Simulation summary

crystal & space group & system & theory & ρ(300 K) [uOhm cm] \\
\hline
WMoGe & No. 160 & - & PBEsol & 59.7 \\
L12 TiPd3 & No. 221 & uniaxial strain ε = +0.8% along [001] & PBEsol & 11.9 \\